Calculated properties

Within PBEsol, MgAl₂SiO₆ (space group R3̄, no. 148) is found to have an E_f of -2.91 eV atom⁻¹.
GaBr2I (space group P63/mmc) was studied in PBEsol, where its E_f equals -0.41 eV atom⁻¹.
Co₂HfZr₂S₈ (space group C2/m, no. 12) was studied in OFR2 (remark: doubtful: it includes the strain energy of another functional's geometry), where its E_f equals -1.23 eV atom⁻¹.
Pt₆SiSb (space group P4/mmm, no. 123) was studied in MACE-MPA-0 (machine-learned potential), where its E_f equals -0.25 eV atom⁻¹.
Within PBEsol, LaVO₄ (space group I4₁/a, no. 88) is found to have an E_f of -3.08 eV atom⁻¹.
Within MS0, Pd4In3Sn2Sb (space group P3m1) (remark: doubtful: it includes the strain energy of another functional's geometry) is found to have an E_f of -0.51 eV atom⁻¹.
Within r2SCAN+rVV10, Hf4MoSe8Te2 (space group P3m1) is found to have an E_f of -1.17 eV atom⁻¹.
Within HSE06, Mg2PbHg4Te7 (space group R3m) is found to have an E_f of -0.48 eV atom⁻¹.
Sc2InGa2N5 (space group R3m) was studied in LDA (remark: doubtful: it includes the strain energy of another functional's geometry), where its E_f equals -1.06 eV atom⁻¹.
Within TPSS, Pb₆Si₃C (space group R3m, no. 160) (remark: doubtful: it includes the strain energy of another functional's geometry) is found to have an E_f of 0.79 eV atom⁻¹.
V₃Cr₂ (space group I4/mmm, no. 139) was studied in SevenNet-l3i5 (machine-learned potential), where its E_f equals -0.14 eV atom⁻¹.
Within r2SCAN, ordered LuIn₀.₅Ga₀.₅ (space group P4/mmm, no. 123) is found to have an E_f of -0.55 eV atom⁻¹.
Within vdW-DF-cx, MgCuCl3 (space group R-3) (remark: doubtful: it includes the strain energy of another functional's geometry) is found to have an E_f of -1.46 eV atom⁻¹.
Within r2SCAN+rVV10, Sc4RhCo2Zn (space group R-3m) (remark: doubtful: it includes the strain energy of another functional's geometry) is found to have an E_f of -0.47 eV atom⁻¹.
Pb₅BeS₃Se₃ (space group P3m1, no. 156) was studied in SCAN (remark: doubtful: it includes the strain energy of another functional's geometry), where its E_f equals -0.46 eV atom⁻¹.
SrCa₂Al₄O₉ (space group R32, no. 155) was studied in r2SCAN, where its E_f equals -3.23 eV atom⁻¹.
Pb₂SnSTeSe (space group Cmcm, no. 63) was studied in r2SCAN+rVV10 (remark: doubtful: it includes the strain energy of another functional's geometry), where its E_f equals -0.50 eV atom⁻¹.
Within MACE-MPA-0 (machine-learned potential), W₂Co₈NiGa (space group P3m1, no. 156) is found to have an E_f of 0.04 eV atom⁻¹.
Within PBEsol, In₄Al₃As₄Bi₃ (space group R3m, no. 160) is found to have an E_f of -0.07 eV atom⁻¹.
Ba3Ga4Sn2 (space group C2/m) was studied in r2SCAN, where its E_f equals -0.66 eV atom⁻¹.
Sr2PtAuIn12 (space group I4/mmm) was studied in mBEEF, where its E_f equals -0.44 eV atom⁻¹.
AgCu₄S₄ (space group P3̄m1, no. 164) was studied in PBEsol, where its E_f equals -0.19 eV atom⁻¹.
HfTa₂S₂Se₄ (space group P3m1, no. 156) was studied in r2SCAN+D3(BJ), where its E_f equals -1.16 eV atom⁻¹.
Within WC, SrCr2O5 (space group P21/m) (remark: doubtful: it includes the strain energy of another functional's geometry) is found to have an E_f of -2.32 eV atom⁻¹.